{"compound": "C substituting for Si at the coincidence interface of C54 TiSi2(001) with Si-terminated 3C-SiC(111)", "system": "one solute atom per 0.59 nm², matched at 3:7 surface cells, rotated by 10.7°, SiC strained by 1.6% and 1%, with a the shortest axis and c the longest", "method": "RPBE", "remark": "the same calculation in r2SCAN missed its lab check; an idealized interface, with no sites tried inside the SiC; includes a transfer of charge that parted faces wouldn't have", "change in ideal work of separation per segregant atom, Rice-Wang thermodynamic model, segregant on the SiC fracture surface (negative if embrittling) [eV]": 0.89}
{"compound": "low quartz (silicon dioxide)", "system": "carbon at an interstitial site, charge 0, atom: Si with 3 O at 1.61 Å and 1 C at 1.87 Å, 1.9 Å from the defect", "method": "PBEsol ΔSCF on r2SCAN geometries", "remark": "such values missed their lab check; the frozen core may make Si's shifts 10 to 20% too large", "Si 2p BE shift vs. pristine crystal [eV]": -0.75}
{"compound": "trimethylaluminum (TMA) adsorbed on clean InAs(110)", "system": "molecular adsorption, coverage 0.64 nm⁻²", "method": "r2SCAN+rVV10", "remark": "this method missed its lab check; counts from the monomer, though the vapour can be largely dimers", "binding energy to the surface (negative if bound) [eV]": -1.25}
{"compound": "amorphous InGaZnO4 (cooled at 270 K/ps)", "system": "O atom (bonded to 1 In, 1 Ga and 2 Zn; 2.74 Å from the defect) at interstitial H (charge +1; as a hydroxyl; nearest metals In at 2.4 Å, In at 2.6 Å, Zn at 2.8 Å, Zn at 2.8 Å and Ga at 2.8 Å)", "method": "LAK on r2SCAN geometries", "remark": "such values missed their lab check; a learned potential made the glass", "¹⁷O C_Q [MHz]": -2.38}
{"compound": "RuAl", "space_group": "Pm-3m", "system": "Cu on Ru's site", "method": "PBEsol + defect scattering theory", "remark": "not checked against measurements", "specific residual resistivity (dilute limit) [μΩ cm per at.%]": 3.60}
{"compound": "Sb on Ta's site in amorphous Ta2N", "system": "mean over sites", "method": "PBEsol on r2SCAN geometries", "remark": "not checked against measurements; a learned potential made the glass; only 1 site gave a value; sites were chosen for an easy hop of the host's atom", "ΔE‡ for the hop into a neighboring Ta vacancy [eV]": 1.63}
{"compound": "rock-salt magnesia", "system": "palladium substitutional on magnesium, charge-state-specific ground-state geometry", "method": "HSE", "remark": "the supercell may bias an open shell's anisotropy; not checked against measurements", "ε(+1/0) − E_VBM at ΔV/V = -1.5% (hydrostatic) [eV]": 2.270, "ε(+1/0) − E_VBM at ΔV/V = +1.5% (hydrostatic) [eV]": 2.206, "(+1/0) transition level above the valence band maximum under -2% biaxial (001) in-plane strain, for the lowest-energy orientation [eV]": 2.382, "(+1/0) transition level above the valence band maximum under +2% biaxial (001) in-plane strain, for the lowest-energy orientation [eV]": 2.225, "Fermi level above EV at which the stable charge state changes between +1 and 0, for the lowest-energy defect orientation at -1% strain under uniaxial stress along [110] [eV]": 2.249, "Fermi level above EV at which the stable charge state changes between +1 and 0, for the lowest-energy defect orientation at +1% strain under uniaxial stress along [110] [eV]": 2.194}
{"compound": "amorphous Ga-Zn oxide (Ga:Zn = 1:2)", "system": "O atom (bonded to 2 Ga and 1 Zn; 3.25 Å from the defect) at an O vacancy holding one H (charge -1; as H on metal; the missing O was bonded to 4 Zn; nearest metals Zn at 1.6 Å, Zn at 1.8 Å, Zn at 1.9 Å, Zn at 2.1 Å and Zn at 2.9 Å)", "method": "r²SCAN", "remark": "such values missed their lab check; a learned potential made the glass; it may ionize in a larger cell; metals trap two of the electrons, and in HSE06 such forms are almost never as stable as charge +1", "¹⁷O C_Q [MHz]": 5.18, "asymmetry parameter η of the electric field gradient tensor": 0.25}
{"compound": "monoclinic HfO2", "space_group": "P21/c", "system": "Br on O's site, on the O site with 3 Hf neighbours at a mean 2.08 Å, net spin 0 μB at charge +1 and 1 μB at charge 0", "method": "HSE", "remark": "the host also self-traps holes; such energies were too low in their lab check", "vertical photoluminescence energy for hole capture at charge 0 [eV]": 4.30}
{"compound": "copper dialuminide (CuAl₂)", "space_group": "I4/mcm", "system": "vacancy-mediated gallium diffusion, substituting for Al, as a complex with a vacant Al site", "method": "r²SCAN", "remark": "not checked against measurements", "impurity–vacancy binding energy (positive if attractive) [eV]": 0.08}
{"compound": "reaction Mo((CH3)3CN)2Cl2* → Mo((CH3)3CN)2Cl* + Cl* on Mo(110)", "method": "rev-vdW-DF2", "remark": "this method puts whole depositions too far uphill", "ΔE_rxn (species adsorbed separately) [eV]": -0.16}
{"compound": "amorphous In-Ga-Zn oxide (In:Ga:Zn = 2:1:1)", "system": "O atom (bonded to 2 In and 1 Zn at 1.94 to 2.09 Å), defect-free, quenched sample 5", "method": "HSE06 on r2SCAN geometries", "remark": "such values missed their lab check; a learned potential made the glass", "¹⁷O C_Q [MHz]": 4.70}
{"compound": "ordered In₀.₁₂₅Al₀.₈₇₅N", "space_group": "Cm", "system": "erbium substitutional on indium, atomically ordered alloy", "method": "r2SCAN with HSE06 band edges + a polaron self-interaction correction", "remark": "the host's gap may be too narrow; 4f levels left out", "(+1/0) donor level above the valence band [eV]": 0.54, "(+1/0) donor level below the conduction band [eV]": 4.00}
{"compound": "free-standing monolayer MoSi2N4", "method": "HSE", "theoretical energy gap [eV]": 2.28}
{"compound": "WF₆ on bare NiSi(010), Miller indices referred to the Pnma cell with b as the short axis", "system": "molecular adsorption, coverage 0.89 nm⁻²", "method": "rev-vdW-DF2", "remark": "may include a relaxation of the slab itself; partly dissociated, with a bond stretched by over 18%; the thin slab distorts; the surface is metastable, as it has a lower form; at best metastable, as a reacted form is lower in r2SCAN+rVV10", "length of the shortest adsorbate-to-surface W-Si bond [angstrom]": 2.63}
{"compound": "bare Ru(0001)", "system": "B atom (bonded to 3 H, and to 3 Ru of the surface) of intact adsorbed BH3, coverage 0.99 per nm²", "method": "RPBE ΔSCF on r2SCAN+rVV10 geometries", "remark": "not checked against measurements", "ΔEB(B 1s) relative to B bound to 3 H in BH₃(g), with the adsorbate-free work function φ added to the Fermi-referenced EB [eV]": -4.23}
{"compound": "bare W(110)", "system": "tris(dimethylamino)silane adsorbed on a full inhibitor layer of aniline (bound by aniline → C6H6N* + ½ H2; 2.0 per nm²), less one molecule per cell,, 1.48 nm² cell", "method": "rev-vdW-DF2//r2SCAN+rVV10", "remark": "not checked against measurements", "energy change on adsorption of the intact molecule (negative if bound) [eV]": -1.38}
{"compound": "amorphous mixed oxide of indium, gallium and zinc in the atomic proportions 3:2:1", "system": "In atom (neighbours O at 2.07, 2.13, 2.26 and 2.29 Å; nearest metal Zn at 2.93 Å; 1.61 Å from the defect) with the most spin in its sphere at an O vacancy (charge +1; the missing O was bonded to 3 In and 1 Ga; nearest metals In at 1.6 Å, Ga at 2.0 Å, In at 2.5 Å, In at 2.7 Å and Zn at 3.3 Å)", "method": "r²SCAN", "remark": "a learned potential made the glass; it may ionize in a larger cell; this form is never the stable one in HSE06", "integrated s spin density within the atom's PAW sphere [electrons]": 0.087, "l = 1 projected spin population in the atom's PAW augmentation sphere [electrons]": 0.022, "atomic d spin population ρd within the PAW radius [electrons]": 0.000}
{"compound": "IrAl", "space_group": "Pm3̄m", "system": "slip on (110) with slip vector [001], ε⊥ = −3% (tension positive), energies as enthalpies at the resulting constant normal stress", "method": "RPBE on r2SCAN geometries", "remark": "not checked against measurements", "γus (normal relaxation only) [mJ/m²]": 2200}
{"compound": "F on O's site in amorphous In-Zn oxide (In:Zn = 1:1)", "system": "at an O site originally bonded to Zn at 1.86 Å, Zn at 1.88 Å, In at 2.07 Å", "method": "HSE06 (relaxed in HSE06)", "remark": "a learned potential made the glass; not checked against measurements; one site in one model", "energy of the oxygen vacancy filling reaction with half a molecule of F₂ (defect charge 0 unfilled and +1 filled, Fermi level at the conduction band minimum, negative if favoured) [eV]": -3.99, "energy of the oxygen vacancy filling reaction with half a molecule of F₂ (defect charge +2 unfilled and +1 filled, Fermi level at the conduction band minimum, negative if favoured) [eV]": -4.90}
{"compound": "the aqueous cleavage of the Ge-S bond of Ge(OH)3-SGeH3 (a cluster model of sulfur-passivated germanium) by HF with H3O⁺", "system": "3 further explicit waters, etchant at 1 mol/L, its parts already together, associative path", "method": "ωB97M-V/SMD//B3LYP-D4", "remark": "this method missed its lab check; the change with temperature is unreliable", "largest free energy barrier at 80 °C measured from the reactants or any preceding minimum [kJ/mol]": 81.0, "decadic logarithm of the Eyring–Polanyi rate per bond in s⁻¹ at 80 °C with the pre-formed etchant complex at 1 mol dm⁻³": 0.9}
{"compound": "amorphous HfO₂ sandwiched between TiN(001) electrodes with 5.2 additional O atoms/nm²", "system": "mean line of the regular N atoms inside the electrode in a stack", "method": "PBEsol on r2SCAN geometries", "remark": "one small model of the interface; the stack has a lower, rebuilt form", "σ of the initial-state N 1s core-level shifts over atoms [eV]": 0.02}
{"compound": "acid hydrolysis of the Si–F bond in SiH₂(SiH₃)–F (a cluster model of halogen-etched silicon) by H₃O⁺ in aqueous solution", "system": "associative pathway, 3 additional explicit waters, etchant concentration 1 mol/L", "method": "DLPNO-CCSD(T)/CBS//B3LYP-D4 plus ωB97M-V/SMD solvation", "remark": "this method missed its lab check; probably too high, as the hydronium must stay beside the bond", "Gibbs free energy of association of the separated reactants into the reactant complex at 25 °C [kJ/mol]": 39.4, "ΔG of the adduct intermediate with respect to the separate reactants at 25 °C [kJ/mol]": 52.9, "ΔG(separated reactants → TS2) for Si–F bond cleavage with transfer of hydrogen at 25 °C [kJ/mol]": 82.2, "product-complex free energy at 25 °C, referenced to the free reactants [kJ/mol]": 75.7}
{"compound": "substitutional hydrogen on an oxygen site (H_O) in amorphous Ga₂O₃", "system": "Ga–H–Ga bridge in charge state -1, bonds of 1.62 and 1.70 Å, min. H···O separation 2.36 Å", "method": "r²SCAN", "remark": "a learned potential made the glass; this method's wavenumbers just missed their lab check", "ω_max of H (harmonic) [cm-1]": 1938, "net Bader charge of H [e]": -0.48}
{"compound": "wz-GaN:Zn,Zr with 12.5% Zn and 12.5% Zr as percentages of all cation sites", "system": "unstressed, one Ga₃₆Zn₆Zr₆N₄₈ SQS, uniform polarity inversion across the flat-layer hexagonal state", "method": "r²SCAN", "remark": "not checked against measurements", "polarisation switching barrier [meV per formula unit]": 317.5, "relative energy of the reversed state (initial state = 0, dopants not redistributed) [meV per formula unit]": -3.8, "Ps = ΔP/2 along the c axis [μC cm⁻²]": 123.1}
{"compound": "Si vacancy with added H near the interface of HfO2/SiO2 on Si0.75Ge0.25(001) strained to Si", "system": "3.1 Å deep in Si₀.₇₅Ge₀.₂₅, from interface 1 at its top (001) face bordering SiO₂", "method": "HSE", "remark": "one site in one model; the defect moves or rebonds away from this site; an unsure charge correction; not checked against measurements", "binding energy (positive if bound) relative to interstitial H 6.6 Å into the Si0.75Ge0.25 (Fermi level at the VBM of Si0.75Ge0.25) [eV]": 1.08, "binding energy (positive if bound) relative to interstitial H 6.6 Å into the Si0.75Ge0.25 (Fermi level at mid-gap of Si0.75Ge0.25) [eV]": 1.54, "binding energy (positive if bound) relative to interstitial H 6.6 Å into the Si0.75Ge0.25 (Fermi level at the CBM of Si0.75Ge0.25) [eV]": 1.17}
{"compound": "titanium aluminide (TiAl)", "space_group": "P4/mmm", "system": "freestanding nanowire (growth direction [110], diameter 0.47 nm), indices of the four-atom cell, 3 atoms per repeat, as Al2Ti", "method": "PBEsol on rescaled r2SCAN geometries", "remark": "the relaxation wasn't fully converged", "Fermi-level DOS per atom [states/(eV atom)]": 1.41}
{"compound": "bare wurtzite ZnO(10-10)", "system": "ordered monolayer of the phosphonic acid C12H27O3P (R-PO(OH)2 → RPO3H* + H*, R = dodecyl, H* on a surface anion), 3.98 molecules per square nanometre, with 2 in the computational cell", "method": "optB88-vdW on rev-vdW-DF2 geometries", "remark": "not checked against measurements; a proton has passed between the heads, so the equation gives their average form", "reaction energy per molecule relative to the uncoated surface and gas-phase molecules (negative = favorable) [eV]": -4.34}
{"compound": "SiO₂ on polar-face GaN", "system": "N atom (bonded to 4 Ga at 1.90 to 2.05 Å; 5.2 Å from the defect's centre; 0.8 Å into the GaN from the interface at the N face (000-1) of GaN) at an N vacancy (charge +1; 5.9 Å into the GaN from the interface at the N face (000-1) of GaN) in a stack", "method": "HSE06 ΔSCF", "remark": "atoms' shifts narrowly missed their lab check; one small model of the interface", "N 1s core-level shift relative to the same atom in the defect-free structure [eV]": 0.33}
{"compound": "adsorbate-free GaN(112̄0)", "system": "reaction Ga(CH3)3(g) → Ga(CH3)2* + CH3* (dissociative adsorption; Ga(CH3)2 goes to the N atom and CH3 to the Ga atom) at two bonded surface atoms (bare Ga and bare N), surface cell area 1.14 nm²", "method": "r2SCAN+rVV10", "remark": "not checked against measurements", "energy of the product relative to the separated reactants [eV]": -2.10}
{"compound": "an extra Cu atom in amorphous MgSiO3", "system": "charge +1, Fermi level at mid-gap, mean over cells' lowest sites", "method": "DD-PBE0 on r2SCAN geometries", "remark": "not checked against measurements; a learned potential made the glass; the glass settled further in some cells", "insertion energy relative to an isolated Cu atom [eV]": -2.97}
{"compound": "amorphous mixed oxide of indium, gallium and zinc in the atomic proportions 1:2:1", "system": "O atom (neighbours Ga at 1.83 Å (which has 4 O), Ga at 1.85 Å (4 O), Zn at 1.99 Å (4 O); 3.11 Å from the defect) at an O vacancy (charge +2; the missing O was bonded to 3 Ga; nearest metals Ga at 2.5 Å, Ga at 2.6 Å, Ga at 2.8 Å, Zn at 3.5 Å and Ga at 3.6 Å)", "method": "r2SCAN ΔSCF", "remark": "not checked against measurements; a learned potential made the glass; includes a lasting rearrangement of the glass; without the cell's charged background, about 0.2 eV higher per unit of positive charge", "O 1s core-level binding energy shift relative to the O average in the defect-free film [eV]": 0.42}